First-principles data

Formula, Space group, Method, Result
Mn3FeS6, P1, HSE06, calculated band gap 1.69 eV
SrPbGeO4, P2_12_12_1, HSE06, net moment 0.00 μB/atom